DFT results

Compound	System	Method	d_min(C–Rh), adsorbate C to surface Rh [angstrom]	Intramolecular C–H bond length of the adsorbed species [angstrom]	Intramolecular C–O bond length of the adsorbed species [angstrom]	Intramolecular O–H bond length of the adsorbed species [angstrom]
CHOH adsorbed on the (111) face of rhodium already covered with 1.3 cyclopentadienyl ligands per square nanometer	surface cell area 1.57 nm²	rev-vdW-DF2	2.05	1.11	1.37	0.99